Computed values

crystal  symmetry  theory  computed band gap [eV]
triclinic KLi₃PbO₄  P1̄, #2  GW (G₀W₀@r2SCAN)  3.75